Relaxed structures from a DFT study of Cr on Mg's site in MgZn7Se8 (F-43m)

They can include metastable forms and reference structures, such as a clean host or a free molecule. Learned potentials proposed many of the starting structures, and made any amorphous part.

A periodic cell (CrMg3Se32Zn28, charge +1, net moment 3 μB), relaxed in DD-RSH-CAM:
64
Lattice="0 11.4043 0 -11.4043 0 0 0 0 11.4043" pbc="T T T"
Zn -2.835 2.838 0.025
Zn -8.563 8.568 0.024
Cr -0.045 11.356 0.044
Se -9.994 1.404 1.327
Se -4.265 1.417 1.42
Se -7.156 4.246 1.432
Se -1.418 4.276 1.417
Se -9.983 7.138 1.419
Se -7.125 9.982 1.416
Se -4.264 7.138 1.455
Se -1.465 9.938 1.462
Zn -5.704 2.849 2.839
Zn -0.026 2.838 2.833
Zn -8.552 5.698 2.839
Zn -8.561 11.374 2.834
Zn -2.887 0.007 2.885
Zn -2.856 5.691 2.855
Zn -11.394 8.516 2.883
Zn -5.711 8.544 2.856
Se -7.167 1.441 4.222
Se -9.96 4.234 4.221
Se -1.422 1.418 4.263
Se -4.274 4.264 4.273
Se -7.137 7.125 4.275
Se -1.457 7.138 4.264
Se -4.265 9.943 4.264
Se -9.983 9.979 4.262
Mg -5.703 0.013 5.703
Zn -2.841 2.849 5.703
Zn -8.543 2.859 5.681
Mg -11.386 5.7 5.703
Zn -5.701 5.698 5.7
Zn -2.857 8.544 5.71
Zn -8.552 8.56 5.703
Zn -11.401 11.402 5.695
Se -9.969 1.431 7.1
Se -7.126 4.276 7.126
Se -4.276 7.125 7.135
Se -1.417 9.982 7.123
Se -4.222 1.441 7.168
Se -1.433 4.245 7.157
Se -9.96 7.18 7.168
Se -7.156 9.967 7.156
Zn -8.528 0.052 8.527
Zn -11.348 2.871 8.528
Zn -5.681 2.859 8.542
Zn -8.543 5.72 8.542
Zn -2.841 5.698 8.551
Zn -5.703 8.56 8.55
Zn -0.025 8.569 8.563
Zn -2.834 11.374 8.561
Se -7.101 1.431 9.967
Se -1.33 1.403 9.996
Se -4.221 4.234 9.959
Se -9.969 4.299 9.968
Se -1.421 7.138 9.981
Se -7.167 7.18 9.958
Se -4.264 9.979 9.982
Se -9.996 10.074 9.997
Zn -8.527 2.873 11.346
Zn -11.401 5.705 11.4
Mg -5.702 5.7 11.384
Zn -2.885 8.516 11.391
Zn -5.696 11.402 11.4

A periodic cell (CrMg3Se32Zn28, net moment 4 μB), relaxed in DD-RSH-CAM with forces of up to 0.10 eV/Å left:
64
Lattice="0 11.4043 0 -11.4043 0 0 0 0 11.4043" pbc="T T T"
Zn -8.54 2.855 0.009
Zn -2.856 8.548 0.014
Se -4.264 1.424 1.416
Se -7.132 4.271 1.442
Se -1.419 4.255 1.413
Se -9.978 7.14 1.415
Se -4.261 7.136 1.447
Se -7.131 9.975 1.419
Se -9.907 1.459 1.487
Se -1.477 9.941 1.486
Zn -5.691 2.854 2.838
Zn -8.55 5.709 2.838
Zn -2.851 5.683 2.839
Zn -5.712 8.541 2.844
Zn -11.394 2.85 2.864
Zn -0.008 8.543 2.867
Zn -8.529 11.396 2.882
Zn -2.872 11.398 2.877
Se -1.426 1.427 4.277
Se -7.127 1.459 4.258
Se -9.947 4.269 4.25
Se -4.271 4.274 4.274
Se -7.131 7.127 4.277
Se -1.455 7.131 4.253
Se -4.27 9.94 4.259
Se -9.973 9.971 4.28
Mg -5.696 0.001 5.701
Zn -8.537 2.868 5.687
Zn -2.848 2.852 5.708
Mg -11.395 5.707 5.702
Zn -5.702 5.699 5.701
Zn -8.552 8.547 5.713
Zn -2.867 8.529 5.692
Zn -11.402 11.402 5.702
Se -9.962 1.44 7.105
Se -4.26 1.453 7.145
Se -7.124 4.283 7.133
Se -1.443 4.263 7.144
Se -4.28 7.12 7.135
Se -7.139 9.954 7.144
Se -1.436 9.964 7.105
Se -9.955 7.149 7.158
Zn -8.533 0.021 8.525
Zn -11.392 2.853 8.533
Zn -0.012 8.558 8.545
Zn -2.87 11.379 8.525
Zn -5.696 2.855 8.555
Zn -8.555 5.702 8.56
Zn -2.847 5.697 8.557
Zn -5.709 8.548 8.558
Se -1.441 1.419 9.894
Se -9.964 9.998 9.912
Se -7.122 1.431 9.975
Se -4.237 4.242 9.958
Se -9.976 4.268 9.979
Se -1.424 7.135 9.977
Se -7.168 7.164 9.961
Se -4.275 9.971 9.976
Cr -11.399 0.013 11.397
Zn -2.827 2.818 11.383
Mg -5.697 5.707 11.378
Zn 0.001 5.701 11.4
Zn -8.581 8.583 11.39
Zn -5.701 11.401 11.401

A periodic cell (CrMg3Se32Zn28, charge -1, net moment 5 μB), relaxed in DD-RSH-CAM:
64
Lattice="0 11.4043 0 -11.4043 0 0 0 0 11.4043" pbc="T T T"
Zn -8.56 2.84 0.022
Zn -2.839 8.561 0.021
Se -4.272 1.431 1.426
Se -7.135 4.267 1.443
Se -1.429 4.274 1.427
Se -9.97 7.129 1.425
Se -4.262 7.141 1.446
Se -7.125 9.972 1.426
Se -9.923 1.473 1.473
Se -1.47 9.929 1.468
Zn -8.561 0.019 2.84
Zn -11.379 2.839 2.839
Zn -5.704 2.848 2.847
Zn -8.552 5.699 2.847
Zn -2.848 5.701 2.847
Zn -5.699 8.552 2.849
Zn -0.022 8.561 2.838
Zn -2.839 11.378 2.838
Se -7.14 1.448 4.261
Se -1.427 1.431 4.271
Se -9.951 4.262 4.26
Se -4.272 4.275 4.271
Se -7.124 7.127 4.273
Se -1.447 7.142 4.261
Se -9.971 9.973 4.273
Se -4.26 9.954 4.26
Mg -5.697 -0.001 5.697
Zn -8.554 2.847 5.701
Zn -2.848 2.848 5.703
Mg -11.398 5.706 5.697
Zn -5.701 5.698 5.7
Zn -8.551 8.553 5.703
Zn -2.849 8.552 5.699
Zn -11.403 11.401 5.7
Se -9.972 1.428 7.126
Se -4.262 1.449 7.139
Se -7.126 4.276 7.125
Se -1.444 4.267 7.135
Se -9.952 7.142 7.14
Se -4.275 7.127 7.122
Se -7.136 9.956 7.136
Se -1.427 9.973 7.125
Zn -2.841 0.019 8.56
Zn -5.702 2.847 8.553
Zn -0.023 2.84 8.56
Zn -8.554 5.701 8.554
Zn -2.848 5.699 8.551
Zn -11.381 8.563 8.563
Zn -5.703 8.553 8.55
Zn -8.562 11.378 8.561
Se -1.474 1.473 9.923
Se -4.261 4.262 9.95
Se -9.928 9.93 9.927
Se -7.126 1.428 9.971
Se -9.972 4.275 9.971
Se -7.14 7.142 9.95
Se -1.426 7.128 9.97
Se -4.273 9.973 9.97
Cr 0.001 0.001 11.402
Zn -2.841 2.839 11.377
Zn -11.403 5.701 11.402
Mg -5.697 5.706 11.396
Zn -8.563 8.563 11.379
Zn -5.701 11.401 11.402

A periodic cell (CrMg3Se32Zn28, charge +4), relaxed in DD-RSH-CAM with forces of up to 0.17 eV/Å left:
64
Lattice="0 11.4043 0 -11.4043 0 0 0 0 11.4043" pbc="T T T"
Zn -2.857 2.857 0.049
Zn -5.706 11.4 0.009
Zn -8.544 8.542 0.054
Se -10.071 1.33 1.332
Se -1.319 10.085 1.32
Se -4.275 1.431 1.427
Se -7.173 4.23 1.438
Se -1.419 4.287 1.417
Se -9.984 7.121 1.411
Se -4.217 7.183 1.448
Se -7.114 9.986 1.423
Zn -8.559 5.694 2.85
Zn -2.871 0.051 2.868
Zn -5.719 2.857 2.859
Zn -0.052 2.858 2.859
Zn -2.851 5.694 2.853
Zn -11.353 8.535 2.866
Zn -5.706 8.544 2.85
Zn -8.543 11.354 2.858
Se -7.174 1.449 4.224
Se -9.958 4.229 4.215
Se -1.446 7.181 4.222
Se -4.221 9.956 4.224
Se -1.41 1.419 4.283
Se -4.263 4.28 4.276
Se -7.12 7.125 4.265
Se -9.968 9.974 4.278
Mg -5.706 0.004 5.7
Zn -2.853 2.843 5.705
Zn -8.547 2.861 5.691
Mg -11.397 5.699 5.7
Zn -5.7 5.699 5.695
Zn -8.542 8.537 5.713
Zn -2.857 8.547 5.702
Zn 0.001 11.384 5.702
Se -9.97 1.429 7.114
Se -7.116 4.284 7.121
Se -4.275 7.135 7.122
Se -1.416 9.979 7.114
Se -4.213 1.444 7.173
Se -1.438 4.229 7.174
Se -9.951 7.178 7.175
Se -7.173 9.962 7.176
Zn -8.548 0.04 8.549
Zn -11.359 2.849 8.543
Zn -5.696 2.852 8.538
Zn -8.542 5.705 8.543
Zn -2.862 5.685 8.54
Zn -0.047 8.542 8.541
Zn -2.861 11.345 8.539
Zn -5.705 8.548 8.553
Se -7.111 1.43 9.975
Se -4.221 4.227 9.952
Se -9.972 4.29 9.973
Se -1.426 7.125 9.97
Se -7.173 7.19 9.957
Se -4.28 9.989 9.983
Se -1.337 1.333 10.066
Se -10.067 10.065 10.069
Zn -2.864 8.535 11.347
Cr -11.403 0.002 11.396
Zn -8.552 2.852 11.355
Mg -5.701 5.698 11.398
Zn -0.017 5.696 11.396

A periodic cell (CrMg3Se32Zn28, charge -2), relaxed in DD-RSH-CAM:
64
Lattice="0 11.4043 0 -11.4043 0 0 0 0 11.4043" pbc="T T T"
Zn -5.689 0.009 0
Zn -8.551 2.85 0
Zn -2.831 2.85 0
Zn -11.391 5.711 0
Mg -5.704 5.698 0.017
Zn -8.551 8.571 0
Cr -0.03 11.373 0.038
Se -9.981 1.421 1.418
Se -4.264 1.437 1.423
Se -1.412 4.283 1.423
Se -9.963 7.136 1.423
Se -7.119 9.989 1.422
Se -7.154 4.247 1.458
Se -4.238 7.163 1.45
Se -1.437 9.963 1.453
Zn -8.552 0.008 2.84
Zn -2.837 0.02 2.849
Zn -11.395 2.849 2.84
Zn -5.684 2.862 2.848
Zn -8.539 5.715 2.848
Zn -11.38 8.564 2.849
Zn -2.839 5.702 2.853
Zn -5.7 8.562 2.852
Se -1.411 1.437 4.276
Se -7.142 1.452 4.252
Se -9.951 4.258 4.253
Se -4.266 4.285 4.278
Se -7.116 7.134 4.277
Se -1.437 7.163 4.251
Se -9.963 9.99 4.276
Se -4.239 9.963 4.251
Zn -11.391 0.008 5.7
Zn -8.551 2.85 5.709
Zn -2.836 2.863 5.696
Zn -5.694 5.706 5.707
Mg -0.003 5.697 5.716
Zn -8.537 8.565 5.695
Zn -2.84 8.562 5.712
Mg -5.704 11.398 5.715
Se -9.973 1.427 7.136
Se -7.121 4.28 7.13
Se -4.265 7.135 7.128
Se -1.411 9.99 7.131
Se -4.242 1.453 7.154
Se -1.447 4.249 7.166
Se -9.949 7.16 7.154
Se -7.151 9.953 7.165
Zn -8.551 0.005 8.562
Zn -2.83 0.008 8.562
Zn -11.395 2.851 8.562
Zn -5.7 2.852 8.56
Zn -8.548 5.702 8.56
Zn -2.836 5.718 8.553
Zn -11.393 8.571 8.563
Zn -5.682 8.565 8.553
Se -7.125 1.427 9.984
Se -1.408 1.422 9.99
Se -9.972 4.277 9.983
Se -4.242 4.259 9.961
Se -1.411 7.138 9.977
Se -7.142 7.159 9.961
Se -9.98 9.993 9.992
Se -4.263 9.99 9.977
Zn -2.834 8.566 11.396

A periodic cell (CrMg3Se32Zn28, charge +4, net moment 4 μB), relaxed in DD-RSH-CAM:
64
Lattice="0 11.4043 0 -11.4043 0 0 0 0 11.4043" pbc="T T T"
Cr -11.324 0.081 0.01
Zn -2.851 2.832 0.024
Zn -0.004 5.69 0.004
Zn -8.569 8.55 0.024
Zn -5.71 11.396 0.004
Se -1.346 10.055 1.334
Se -4.277 1.424 1.418
Se -7.143 4.258 1.446
Se -1.424 4.277 1.416
Se -9.977 7.124 1.418
Se -4.213 7.187 1.435
Se -7.123 9.977 1.417
Se -9.944 1.453 1.498
Zn -2.838 0.02 2.831
Zn -2.859 5.703 2.844
Zn -5.697 8.541 2.845
Zn -11.381 8.562 2.831
Zn -5.702 2.851 2.852
Zn -0.057 2.885 2.894
Zn -8.55 5.699 2.852
Zn -8.514 11.342 2.896
Se -7.145 1.457 4.246
Se -9.944 4.256 4.246
Se -1.441 7.183 4.207
Se -4.217 9.959 4.207
Se -1.428 1.427 4.283
Se -4.266 4.284 4.271
Se -7.118 7.135 4.271
Se -9.974 9.972 4.283
Zn -8.552 2.849 5.701
Zn -2.863 2.848 5.713
Zn -5.708 5.693 5.705
Mg -0.011 5.713 5.697
Zn -8.553 8.537 5.713
Zn -2.865 8.535 5.679
Mg -5.688 11.389 5.697
Zn -0.005 11.396 5.701
Se -9.974 1.427 7.114
Se -7.123 4.278 7.129
Se -4.27 7.131 7.123
Se -1.429 9.972 7.098
Se -4.236 1.451 7.169
Se -1.439 4.235 7.164
Se -9.951 7.166 7.171
Se -7.167 9.962 7.164
Zn -8.564 0.014 8.55
Zn -11.387 2.837 8.549
Zn -2.866 5.679 8.549
Zn -5.722 8.534 8.549
Zn -0.066 8.519 8.522
Zn -2.884 11.334 8.52
Zn -5.71 2.843 8.555
Zn -8.558 5.691 8.556
Se -1.399 1.343 9.985
Se -7.134 1.423 9.979
Se -4.227 4.221 9.955
Se -9.978 4.266 9.98
Se -1.426 7.112 9.972
Se -7.18 7.174 9.955
Se -10.058 10.006 9.989
Se -4.289 9.974 9.972
Zn -8.535 2.865 11.392
Mg -5.688 5.713 11.391
Zn -2.843 8.557 11.364

A periodic cell (CrMg3Se32Zn28, charge -2, net moment 4 μB), relaxed in DD-RSH-CAM:
64
Lattice="0 11.4043 0 -11.4043 0 0 0 0 11.4043" pbc="T T T"
Zn -8.559 2.841 0.017
Zn -2.835 8.565 0.016
Cr -0.002 11.401 0.001
Se -4.269 1.425 1.422
Se -7.139 4.261 1.448
Se -1.423 4.27 1.422
Se -9.977 7.131 1.422
Se -4.258 7.142 1.45
Se -7.131 9.979 1.423
Se -9.927 1.473 1.466
Se -1.47 9.928 1.466
Zn -8.568 0.018 2.838
Zn -11.381 2.835 2.836
Zn -5.696 2.847 2.841
Zn -8.552 5.706 2.84
Zn -2.847 5.693 2.847
Zn -5.706 8.555 2.847
Zn -0.019 8.567 2.831
Zn -2.831 11.383 2.828
Se -1.421 1.423 4.266
Se -7.142 1.452 4.258
Se -9.948 4.26 4.258
Se -4.274 4.273 4.274
Se -7.127 7.128 4.273
Se -1.45 7.144 4.257
Se -9.979 9.977 4.267
Se -4.255 9.953 4.255
Zn -8.56 2.841 5.708
Zn -2.839 2.846 5.692
Zn -5.7 5.701 5.699
Mg 0.001 5.701 5.699
Zn -8.554 8.56 5.693
Zn -2.845 8.556 5.707
Zn -11.402 11.403 5.699
Mg -5.699 11.401 5.698
Se -9.978 1.422 7.133
Se -4.258 1.452 7.139
Se -7.127 4.275 7.126
Se -1.448 4.259 7.138
Se -9.95 7.144 7.14
Se -4.273 7.128 7.125
Se -7.14 9.951 7.138
Se -1.423 9.979 7.132
Zn -2.838 5.707 8.549
Zn -2.84 0.018 8.567
Zn -5.707 2.843 8.557
Zn -0.02 2.839 8.561
Zn -8.561 5.694 8.558
Zn -11.382 8.565 8.569
Zn -5.696 8.559 8.551
Zn -8.559 11.382 8.56
Se -1.471 1.473 9.929
Se -4.257 4.263 9.946
Se -7.141 7.142 9.948
Se -9.926 9.934 9.93
Se -7.131 1.424 9.976
Se -9.979 4.268 9.977
Se -1.422 7.132 9.976
Se -4.27 9.977 9.977
Zn -5.7 -0.001 11.402
Zn -2.84 2.837 11.382
Zn -11.402 5.702 11.401
Mg -5.7 5.701 11.402
Zn -8.565 8.562 11.383

A periodic cell (CrMg3Se32Zn28, charge +2, net moment 2 μB), relaxed in DD-RSH-CAM with forces of up to 0.11 eV/Å left:
64
Lattice="0 11.4043 0 -11.4043 0 0 0 0 11.4043" pbc="T T T"
Cr -11.32 0.089 0.014
Zn -2.849 2.829 0.021
Zn -8.571 8.553 0.022
Se -1.357 10.045 1.333
Se -4.276 1.419 1.419
Se -7.14 4.261 1.446
Se -1.42 4.268 1.418
Se -9.983 7.124 1.419
Se -4.219 7.181 1.435
Se -7.13 9.98 1.419
Se -9.93 1.463 1.512
Zn -2.833 0.021 2.828
Zn -5.7 2.852 2.847
Zn -8.549 5.701 2.848
Zn -2.857 5.705 2.842
Zn -5.695 8.543 2.842
Zn -11.38 8.568 2.828
Zn -0.046 2.881 2.895
Zn -8.515 11.35 2.899
Se -1.44 7.176 4.212
Se -4.224 9.961 4.212
Se -1.427 1.424 4.284
Se -7.138 1.454 4.257
Se -9.948 4.262 4.257
Se -4.268 4.281 4.274
Se -7.121 7.133 4.274
Se -9.977 9.974 4.285
Zn -11.401 0 5.698
Zn -8.552 2.85 5.702
Zn -2.86 2.849 5.707
Zn -5.705 5.696 5.7
Mg -0.012 5.716 5.697
Zn -8.552 8.54 5.708
Zn -2.863 8.537 5.674
Mg -5.686 11.387 5.697
Se -9.977 1.424 7.117
Se -7.124 4.278 7.131
Se -4.271 7.13 7.128
Se -1.43 9.97 7.1
Se -4.243 1.449 7.167
Se -1.44 4.235 7.164
Se -9.953 7.16 7.17
Se -7.167 9.961 7.165
Zn -8.564 0.019 8.547
Zn -11.383 2.837 8.546
Zn -2.862 5.681 8.546
Zn -5.721 8.538 8.547
Zn -0.063 8.519 8.52
Zn -2.885 11.336 8.516
Zn -5.71 2.843 8.555
Zn -8.558 5.69 8.555
Se -1.412 1.341 9.973
Se -7.139 1.42 9.984
Se -4.234 4.223 9.959
Se -9.981 4.26 9.984
Se -1.425 7.112 9.977
Se -7.18 7.168 9.959
Se -10.06 9.997 9.981
Se -4.29 9.975 9.976
Zn -5.712 0 11.401
Zn -8.533 2.867 11.391
Zn -11.401 5.689 11.401
Mg -5.686 5.715 11.396
Zn -2.846 8.555 11.361
